[HSEsol] In₂BiSbTe₆, 2D form, -1% uniaxial strain along the shortest lattice vector (remark: doubtful: the step to a band edge, which was taken from another method's bands, may not hold here): theoretical smallest direct gap = 0.503 eV